We ran r2SCAN on the Cl_Se defect in Pd5HgSe (space group P4/mmm) (1 in 4) and found that its energy of substitution is 1.58 eV.